| Formula | Space group | Case | Functional | Result |
|---|---|---|---|---|
| Hf2ZrSnSe8 | P3m1 | - | r²SCAN+D3(BJ)-ATM | mean electron effective mass 0.50 m_e |
| Mg3BN3 | P4/mmm | +2.4% uniaxial strain along [001] | r2SCAN | mean transverse strain -0.386 % |